Q: What does r²SCAN give for Ho-doped m-ZrO₂ (P21/c), 6.25 cat% Ho, with 1.56% compensating O vacancies (relaxed lattice parameters and positions (zero stress), one Zr₃₀Ho₂O₆₃ SQS, no configurational averaging) (remark: not checked against measurements)?
A: The mean optical permittivity is 4.76.

Q: What does LAK on r²SCAN geometries give for a Zn atom (bonded to 4 O at 1.94 to 2.12 Å) in amorphous 2:3:1 indium-gallium-zinc oxide (non-defective cell, melt-quench realization 3) (remark: such values missed their lab check; a learned potential made the glass)?
A: The quadrupole coupling C_Q of ⁶⁷Zn is 22.2 MHz.